Relaxed structures from a DFT study of Li on Ga's site at the perfect basal screw dislocation in GaN (P63mc)

They can include metastable forms and reference structures, such as a clean host or a free molecule. Learned potentials proposed many of the starting structures, and made any amorphous part.

The defect in the perfect supercell (Ga287LiN288, charge -1, net moment 1 μB), relaxed in r2SCAN:
576
Lattice="16.5425 -15.5511 0 16.5425 15.5511 0 0 0 12.7345" pbc="T T T"
Ga 14.708 -12.962 0.008
N 14.7 -11.005 0
Ga 12.866 -10.372 0.001
N 12.862 -8.417 0
N 23.897 -8.418 -0.001
Ga 9.187 -7.779 0
Ga 14.702 -7.781 0
Ga 20.216 -7.79 -0.001
N 9.188 -5.827 -0.001
N 14.702 -5.826 0
N 20.219 -5.83 0
N 25.735 -5.827 0
Ga 7.348 -5.184 0
Ga 12.864 -5.189 0
Ga 18.38 -5.195 0
Ga 23.896 -5.19 0
N 7.35 -3.234 -0.001
N 12.865 -3.235 -0.001
N 18.381 -3.238 0
N 23.895 -3.236 0
N 29.407 -3.236 0.002
Ga 3.679 -2.557 -0.001
Ga 9.184 -2.594 -0.001
Ga 14.703 -2.599 0
Ga 20.218 -2.601 0
Ga 25.734 -2.597 0.001
N 14.705 -0.645 0
N 20.218 -0.647 0
N 25.73 -0.644 0.002
N 31.236 -0.643 0.008
Ga 12.866 -0.006 -0.001
Ga 18.38 -0.009 0
Ga 23.894 -0.007 0.001
Ga 29.408 -0.002 0.008
N 12.868 1.948 -0.001
N 18.381 1.945 0
N 23.893 1.947 0.001
N 29.404 1.952 0.002
Ga 9.187 2.585 -0.001
Ga 14.705 2.585 0
Ga 20.218 2.584 0
Ga 25.732 2.587 0.001
N 9.194 4.541 -0.001
N 14.706 4.538 0
N 20.218 4.536 0
N 25.73 4.54 0
Ga 7.352 5.176 -0.001
Ga 12.867 5.178 0
Ga 18.381 5.176 0
Ga 23.893 5.178 0
N 12.867 7.13 0
N 18.381 7.126 0.001
N 23.893 7.129 0
Ga 9.191 7.77 0
Ga 14.706 7.768 0.001
Ga 20.218 7.77 0
N 14.704 9.717 0.002
N 20.219 9.716 0
Ga 12.87 10.364 0.002
Ga 18.384 10.367 0.005
N 18.383 12.309 0.006
Ga 14.709 12.956 0.007
Li 1.912 0.041 0.125
N 15.614 -13.599 1.596
Ga 17.473 -12.986 1.56
N 11.943 -11.009 1.592
N 17.454 -11.002 1.599
Ga 15.626 -10.375 1.594
Ga 21.136 -10.378 1.587
N 10.106 -8.418 1.592
N 15.619 -8.416 1.592
N 21.14 -8.417 1.593
Ga 11.945 -7.78 1.592
Ga 17.462 -7.79 1.589
Ga 22.976 -7.783 1.591
N 6.433 -5.831 1.591
N 11.945 -5.826 1.591
N 17.46 -5.83 1.591
N 22.977 -5.827 1.592
Ga 10.106 -5.187 1.591
Ga 15.623 -5.192 1.591
Ga 21.138 -5.193 1.591
Ga 26.654 -5.188 1.592
N 4.595 -3.246 1.595
N 10.108 -3.234 1.591
N 15.623 -3.237 1.591
N 21.138 -3.238 1.592
N 26.652 -3.235 1.593
Ga 6.423 -2.588 1.59
Ga 11.944 -2.597 1.591
Ga 17.461 -2.601 1.591
Ga 22.976 -2.599 1.592
Ga 28.492 -2.595 1.595
N 6.446 -0.64 1.599
N 11.949 -0.643 1.591
N 17.462 -0.646 1.592
N 22.975 -0.645 1.593
N 28.483 -0.643 1.596
Ga 4.575 -0.012 1.562
Ga 10.107 -0.005 1.59
Ga 15.623 -0.008 1.591
Ga 21.137 -0.008 1.592
Ga 26.65 -0.005 1.594
Ga 32.193 -0.009 1.6
N 10.112 1.949 1.591
N 15.624 1.946 1.591
N 21.137 1.945 1.592
N 26.648 1.949 1.593
N 4.597 1.95 1.589
Ga 6.424 2.582 1.587
Ga 11.947 2.586 1.591
Ga 17.462 2.584 1.592
Ga 22.975 2.585 1.592
Ga 28.489 2.588 1.594
N 6.437 4.541 1.591
N 11.95 4.539 1.592
N 17.462 4.536 1.592
N 22.975 4.537 1.592
Ga 10.11 5.178 1.591
Ga 15.624 5.177 1.592
Ga 21.137 5.177 1.592
Ga 26.65 5.179 1.592
N 10.112 7.132 1.592
N 15.624 7.127 1.593
N 21.137 7.127 1.592
Ga 11.949 7.771 1.592
Ga 17.463 7.77 1.592
Ga 22.974 7.771 1.591
N 11.949 9.723 1.593
N 17.462 9.716 1.593
Ga 15.627 10.364 1.593
Ga 21.135 10.366 1.591
N 15.618 12.304 1.593
Ga 17.46 12.992 1.595
N 0.87 -0.671 1.655
N 18.379 -13.601 3.183
Ga 14.707 -12.967 3.181
N 14.699 -11.008 3.186
N 20.219 -11.01 3.182
Ga 12.865 -10.373 3.185
Ga 18.378 -10.378 3.179
N 12.863 -8.418 3.184
N 18.381 -8.417 3.185
N 23.898 -8.418 3.183
Ga 9.187 -7.779 3.183
Ga 14.703 -7.782 3.183
Ga 20.219 -7.784 3.182
N 9.188 -5.827 3.183
N 14.702 -5.826 3.184
N 20.219 -5.827 3.184
N 25.735 -5.827 3.184
Ga 7.348 -5.185 3.182
Ga 12.864 -5.189 3.183
Ga 18.38 -5.194 3.182
Ga 23.896 -5.19 3.184
N 7.352 -3.235 3.182
N 12.866 -3.235 3.183
N 18.381 -3.238 3.183
N 23.895 -3.236 3.184
N 29.408 -3.236 3.186
Ga 3.673 -2.591 3.178
Ga 9.186 -2.594 3.182
Ga 14.703 -2.599 3.183
Ga 20.219 -2.601 3.183
Ga 25.734 -2.597 3.185
N 3.677 -0.643 3.183
N 9.196 -0.642 3.185
N 14.705 -0.645 3.183
N 20.218 -0.647 3.184
N 25.73 -0.644 3.186
N 31.224 -0.64 3.196
Ga 1.825 -0.011 3.152
Ga 7.352 -0.003 3.181
Ga 12.866 -0.006 3.182
Ga 18.381 -0.008 3.183
Ga 23.894 -0.006 3.185
Ga 29.405 -0.002 3.189
N 12.868 1.948 3.183
N 18.381 1.945 3.184
N 23.893 1.947 3.185
N 7.356 1.952 3.183
N 29.402 1.952 3.187
Ga 3.671 2.58 3.173
Ga 9.189 2.587 3.182
Ga 14.705 2.585 3.183
Ga 20.218 2.584 3.184
Ga 25.732 2.587 3.185
N 9.194 4.542 3.183
N 14.706 4.538 3.184
N 20.218 4.536 3.184
N 25.73 4.54 3.184
Ga 7.352 5.176 3.181
Ga 12.868 5.178 3.183
Ga 18.381 5.177 3.184
Ga 23.893 5.179 3.184
N 12.868 7.131 3.184
N 18.38 7.127 3.185
N 23.893 7.13 3.184
Ga 9.192 7.77 3.183
Ga 14.707 7.771 3.184
Ga 20.218 7.77 3.184
N 14.706 9.72 3.186
N 20.219 9.716 3.184
Ga 12.871 10.365 3.184
Ga 18.382 10.365 3.183
N 18.384 12.305 3.187
Ga 14.709 12.963 3.18
N 15.621 -13.602 4.777
Ga 17.464 -12.968 4.766
N 11.943 -11.009 4.777
N 17.46 -11.009 4.776
Ga 15.624 -10.375 4.774
Ga 21.136 -10.375 4.771
N 10.106 -8.418 4.776
N 15.622 -8.418 4.775
N 21.139 -8.418 4.775
Ga 11.945 -7.78 4.775
Ga 17.461 -7.783 4.774
Ga 22.976 -7.783 4.774
N 6.432 -5.828 4.775
N 11.945 -5.826 4.775
N 17.46 -5.827 4.775
N 22.977 -5.827 4.775
Ga 10.106 -5.187 4.774
Ga 15.622 -5.191 4.775
Ga 21.138 -5.191 4.775
Ga 26.655 -5.188 4.776
N 4.595 -3.235 4.776
N 10.109 -3.235 4.774
N 15.623 -3.236 4.775
N 21.138 -3.237 4.776
N 26.652 -3.235 4.777
Ga 6.43 -2.593 4.773
Ga 11.946 -2.597 4.774
Ga 17.461 -2.6 4.775
Ga 22.976 -2.599 4.776
Ga 28.493 -2.594 4.776
N 0.921 -0.64 4.791
N 6.436 -0.641 4.775
N 11.95 -0.643 4.775
N 17.462 -0.646 4.775
N 22.974 -0.645 4.777
N 28.482 -0.642 4.783
Ga 4.591 -0.003 4.764
Ga 10.111 -0.004 4.774
Ga 15.624 -0.007 4.775
Ga 21.137 -0.008 4.776
Ga 26.649 -0.004 4.779
Ga 32.169 -0.007 4.772
N 15.625 1.946 4.775
N 21.137 1.945 4.776
N 26.648 1.949 4.777
N 4.596 1.952 4.773
N 10.112 1.95 4.774
Ga 6.431 2.587 4.772
Ga 11.948 2.587 4.774
Ga 17.462 2.585 4.775
Ga 22.975 2.586 4.776
Ga 28.489 2.588 4.777
N 6.435 4.543 4.774
N 11.95 4.54 4.775
N 17.462 4.537 4.776
N 22.974 4.538 4.776
Ga 10.111 5.179 4.774
Ga 15.625 5.178 4.775
Ga 21.137 5.178 4.776
Ga 26.65 5.18 4.776
N 10.112 7.133 4.775
N 15.625 7.129 4.776
N 21.137 7.128 4.776
Ga 11.95 7.772 4.775
Ga 17.463 7.771 4.775
Ga 22.973 7.772 4.775
N 11.949 9.724 4.777
N 17.462 9.72 4.777
Ga 15.627 10.367 4.774
Ga 21.135 10.366 4.773
N 15.625 12.317 4.776
Ga 17.467 12.962 4.77
N 18.381 -13.597 6.367
Ga 14.707 -12.965 6.367
N 14.701 -11.009 6.367
N 20.22 -11.007 6.366
Ga 12.866 -10.372 6.367
Ga 18.38 -10.374 6.364
N 12.864 -8.418 6.367
N 18.381 -8.417 6.366
N 23.898 -8.417 6.366
Ga 9.188 -7.779 6.367
Ga 14.704 -7.782 6.366
Ga 20.219 -7.783 6.366
N 9.188 -5.827 6.367
N 14.703 -5.827 6.367
N 20.219 -5.827 6.367
N 25.735 -5.826 6.368
Ga 7.349 -5.186 6.366
Ga 12.864 -5.189 6.367
Ga 18.38 -5.191 6.366
Ga 23.896 -5.19 6.367
N 7.353 -3.235 6.365
N 12.866 -3.235 6.366
N 18.381 -3.236 6.367
N 23.895 -3.236 6.368
N 29.411 -3.234 6.369
Ga 3.677 -2.592 6.366
Ga 9.188 -2.595 6.366
Ga 14.704 -2.598 6.367
Ga 20.219 -2.6 6.367
Ga 25.734 -2.597 6.368
N 3.682 -0.64 6.367
N 9.194 -0.642 6.365
N 14.706 -0.645 6.367
N 20.218 -0.646 6.368
N 25.729 -0.644 6.37
N 31.247 -0.641 6.374
Ga 1.845 0.002 6.363
Ga 7.352 -0.003 6.363
Ga 12.868 -0.005 6.366
Ga 18.38 -0.008 6.367
Ga 23.893 -0.006 6.369
Ga 29.411 -0.004 6.369
N 12.869 1.948 6.366
N 18.381 1.945 6.367
N 23.892 1.947 6.368
N 7.355 1.951 6.364
N 29.407 1.95 6.369
Ga 3.677 2.587 6.364
Ga 9.191 2.588 6.365
Ga 14.706 2.586 6.367
Ga 20.218 2.585 6.367
Ga 25.731 2.587 6.368
N 9.193 4.542 6.366
N 14.706 4.538 6.367
N 20.218 4.537 6.367
N 25.73 4.54 6.368
Ga 7.352 5.178 6.365
Ga 12.868 5.179 6.367
Ga 18.381 5.178 6.367
Ga 23.893 5.179 6.367
N 12.869 7.132 6.367
N 18.381 7.129 6.367
N 23.893 7.131 6.367
Ga 9.192 7.771 6.367
Ga 14.707 7.773 6.367
Ga 20.218 7.772 6.367
N 14.707 9.725 6.368
N 20.219 9.722 6.367
Ga 12.87 10.365 6.368
Ga 18.381 10.366 6.366
N 18.381 12.317 6.369
Ga 14.71 12.958 6.368
N 15.623 -13.599 7.961
Ga 17.464 -12.96 7.96
N 11.943 -11.009 7.959
N 17.46 -11.006 7.955
Ga 15.623 -10.372 7.959
Ga 21.137 -10.373 7.958
N 10.106 -8.418 7.959
N 15.622 -8.416 7.958
N 21.14 -8.417 7.957
Ga 11.945 -7.78 7.959
Ga 17.462 -7.782 7.958
Ga 22.977 -7.782 7.958
N 6.433 -5.828 7.958
N 11.945 -5.826 7.958
N 17.46 -5.826 7.958
N 22.977 -5.827 7.959
Ga 10.106 -5.187 7.958
Ga 15.622 -5.19 7.958
Ga 21.138 -5.191 7.959
Ga 26.654 -5.188 7.96
N 4.596 -3.235 7.957
N 10.11 -3.235 7.957
N 15.623 -3.236 7.958
N 21.138 -3.236 7.959
N 26.653 -3.235 7.96
Ga 6.433 -2.594 7.958
Ga 11.946 -2.597 7.958
Ga 17.461 -2.6 7.959
Ga 22.976 -2.599 7.96
Ga 28.494 -2.595 7.961
N 0.923 -0.64 7.959
N 6.441 -0.642 7.954
N 11.951 -0.643 7.957
N 17.462 -0.646 7.959
N 22.974 -0.645 7.96
N 28.487 -0.642 7.961
Ga 4.602 -0.002 7.958
Ga 10.112 -0.004 7.956
Ga 15.624 -0.007 7.959
Ga 21.137 -0.008 7.96
Ga 26.651 -0.004 7.96
Ga 32.17 -0.001 7.964
N 15.624 1.946 7.959
N 21.137 1.946 7.959
N 26.649 1.949 7.96
N 4.599 1.953 7.956
N 10.113 1.95 7.956
Ga 6.434 2.588 7.957
Ga 11.949 2.587 7.958
Ga 17.462 2.585 7.959
Ga 22.975 2.586 7.96
Ga 28.489 2.588 7.96
N 6.436 4.544 7.957
N 11.95 4.541 7.958
N 17.462 4.537 7.959
N 22.974 4.538 7.959
Ga 10.111 5.179 7.958
Ga 15.624 5.178 7.959
Ga 21.137 5.177 7.959
Ga 26.65 5.18 7.959
N 10.112 7.133 7.958
N 15.625 7.13 7.959
N 21.137 7.128 7.958
Ga 11.95 7.772 7.959
Ga 17.463 7.771 7.959
Ga 22.974 7.772 7.959
N 11.95 9.725 7.96
N 17.462 9.721 7.959
Ga 15.627 10.366 7.96
Ga 21.136 10.366 7.959
N 15.626 12.318 7.963
Ga 17.468 12.957 7.964
N 18.384 -13.591 9.545
N 14.699 -11.006 9.548
N 20.22 -11.005 9.548
N 18.382 -8.414 9.547
N 23.898 -8.417 9.55
Ga 20.22 -7.782 9.55
N 14.702 -5.825 9.55
N 20.219 -5.826 9.55
N 7.353 -3.236 9.549
Ga 9.188 -2.594 9.55
N 3.689 -0.642 9.545
N 9.2 -0.642 9.545
Ga 1.871 0.019 9.544
Ga 7.357 -0.002 9.547
N 12.868 1.948 9.55
N 7.358 1.953 9.546
Ga 9.191 2.588 9.549
N 9.195 4.542 9.549
N 20.221 9.716 9.549
N 18.386 12.305 9.55
Ga 14.706 -12.96 9.554
Ga 12.864 -10.371 9.551
Ga 18.379 -10.372 9.55
N 12.863 -8.417 9.55
Ga 9.188 -7.779 9.551
Ga 14.703 -7.78 9.551
N 9.189 -5.827 9.55
N 25.735 -5.826 9.551
Ga 7.349 -5.186 9.552
Ga 12.864 -5.188 9.55
Ga 18.38 -5.193 9.551
Ga 23.896 -5.19 9.551
N 12.865 -3.235 9.55
N 18.38 -3.237 9.551
N 23.896 -3.236 9.551
N 29.411 -3.234 9.553
Ga 3.68 -2.594 9.555
Ga 14.703 -2.599 9.551
Ga 20.218 -2.6 9.551
Ga 25.734 -2.597 9.552
N 14.705 -0.645 9.55
N 20.218 -0.646 9.551
N 25.731 -0.643 9.552
N 31.239 -0.641 9.552
Ga 12.866 -0.006 9.55
Ga 18.38 -0.008 9.551
Ga 23.894 -0.006 9.552
Ga 29.403 0 9.555
N 18.381 1.945 9.551
N 23.893 1.947 9.551
N 29.405 1.952 9.551
Ga 3.681 2.589 9.556
Ga 14.705 2.585 9.55
Ga 20.218 2.585 9.551
Ga 25.732 2.587 9.552
N 14.706 4.538 9.55
N 20.218 4.537 9.551
N 25.73 4.54 9.551
Ga 7.353 5.178 9.55
Ga 12.868 5.179 9.551
Ga 18.381 5.177 9.551
Ga 23.893 5.179 9.551
N 12.868 7.131 9.551
N 18.381 7.128 9.551
N 23.893 7.13 9.55
Ga 9.192 7.77 9.551
Ga 14.707 7.77 9.551
Ga 20.219 7.768 9.551
N 14.706 9.722 9.551
Ga 12.87 10.364 9.552
Ga 18.384 10.358 9.552
Ga 14.71 12.957 9.558
N 0.829 -0.704 10.986
N 15.615 -13.593 11.143
N 11.944 -11.009 11.143
N 17.452 -10.996 11.128
Ga 15.624 -10.371 11.141
Ga 21.138 -10.375 11.145
N 10.106 -8.418 11.143
N 15.618 -8.414 11.142
N 21.141 -8.415 11.14
Ga 11.945 -7.78 11.143
Ga 17.462 -7.788 11.144
Ga 22.976 -7.782 11.142
N 6.433 -5.831 11.142
N 11.945 -5.826 11.142
N 17.46 -5.829 11.142
N 22.978 -5.827 11.143
Ga 10.106 -5.187 11.142
Ga 15.623 -5.192 11.142
Ga 21.138 -5.193 11.143
Ga 26.654 -5.188 11.143
N 4.597 -3.247 11.137
N 10.108 -3.234 11.142
N 15.623 -3.237 11.142
N 21.138 -3.237 11.143
N 26.652 -3.235 11.143
Ga 6.426 -2.588 11.141
Ga 11.944 -2.596 11.142
Ga 17.461 -2.601 11.143
Ga 22.976 -2.599 11.143
Ga 28.492 -2.595 11.146
N 6.454 -0.64 11.127
N 11.949 -0.643 11.142
N 17.462 -0.646 11.143
N 22.975 -0.645 11.143
N 28.486 -0.642 11.146
Ga 10.108 -0.005 11.142
Ga 15.623 -0.008 11.142
Ga 21.137 -0.008 11.143
Ga 26.651 -0.004 11.145
N 10.112 1.949 11.141
N 15.624 1.946 11.142
N 21.137 1.945 11.143
N 26.649 1.949 11.143
N 4.603 1.953 11.136
Ga 6.429 2.584 11.142
Ga 11.947 2.586 11.142
Ga 17.462 2.584 11.143
Ga 22.975 2.585 11.143
Ga 28.49 2.588 11.145
N 6.439 4.543 11.14
N 11.95 4.54 11.142
N 17.462 4.536 11.143
N 22.975 4.537 11.143
Ga 10.11 5.178 11.142
Ga 15.624 5.177 11.143
Ga 21.137 5.177 11.143
Ga 26.65 5.18 11.143
N 10.112 7.133 11.142
N 15.624 7.129 11.143
N 21.137 7.127 11.143
Ga 11.95 7.771 11.143
Ga 17.463 7.77 11.144
Ga 22.974 7.771 11.143
N 11.949 9.724 11.143
N 17.463 9.719 11.144
Ga 15.625 10.357 11.146
Ga 21.136 10.365 11.144
N 15.62 12.306 11.147
Ga 17.477 -12.972 11.168
Ga 4.588 -0.009 11.169
Ga 32.143 0.017 11.164
Ga 17.471 12.93 11.158
N 18.375 -13.533 12.724
N 20.229 -11.002 12.732
Ga 18.38 -10.398 12.733
N 18.38 -8.425 12.733
N 3.753 -0.67 12.722
N 9.194 -0.642 12.733
Ga 7.345 -0.008 12.732
N 7.355 1.949 12.732
Ga 3.644 2.565 12.728
